Simulation summary

Q: What does r²SCAN give for orthorhombic In5Ga2Sb7 in F222?
A: The density of electronic states g(E) within roughly 0.4 eV on either side of the Fermi level is 0.395 states/eV per atom.

Task: estimate the HSE result for a neutral Ti monovacancy (V_{Ti}) in tetragonal HfTiCu2Ge4 in P4mm (32-atom cell, from the pure elements) (remark: doubtful: it includes the strain energy of another functional's geometry).
Answer: defect formation energy 3.3 eV